First-principles data

Calculations on the etch step (*CH2)SiF2(CH3) + HF(g) + NH3(g) → *CH3 + NH3(g) + SiF3(CH3)(g) (HF breaking the last Si-C back bond, with NH3 as the proton's relay) on hydroxylated α-cristobalite SiO2(101) (4.9 OH/nm², single silanols) (1.63 nm² slab model) with rev-vdW-DF2//r2SCAN+rVV10 (remark: not checked against measurements; a proton is already shared or passed in the adsorbed state) yield a pre-reaction coadsorption energy of the two molecules (negative values indicate binding) of -1.67 eV.
Calculations on the etch step (*N)3Si(NH2) + HF(g) + HF(g) → (*N)3SiF + HF(g) + NH3(g) (HF replacing NH2, with a second HF as the proton's relay) on amorphous Si3N4 with 4.3 NH2 and 4.3 NH per nm² (one Si at the site coordinated before the step to N at 1.73, 1.73, 1.79 and 1.79 Å, 1.16 nm² simulation cell) with r2SCAN+rVV10 (remark: not checked against measurements; a proton is already shared or passed in the adsorbed state; one patch of a glass that a learned potential made; one site of one small amorphous model; the surface is metastable, as it has a lower form) yield a ΔE_co-ads of the two molecules prior to reaction (negative means binding) of -1.90 eV.